formula, symmetry, theory, cell volume per atom [Å³/atom]
LiAgIn₂ intermetallic, Fm-3m, PBEsol, 19.2
Mg₅HgS₃Se₃, P3m1, PET-OMat-S+D3(BJ) (machine-learned potential), 24.6